r2SCAN on HSE06 geometries run on rutile (titanium dioxide), defect pair of Ga substituting for Ti and a missing O atom (Ga_Ti–V_O), charge 0, spin 1/2, about C1 symmetry, nucleus: Ti with 6 O at 2.00 to 2.02 Å, with the most spin (remark: hardly checked against measurements for such a metal; the defect's images may have set the spin's place; the orbital term is left out, and may be large; in a test radical the isotropic part was over 25% off the all-electron value) finished: axial ⁴⁷Ti hyperfine coupling b (A∥ = a + 2b) = 7.94 MHz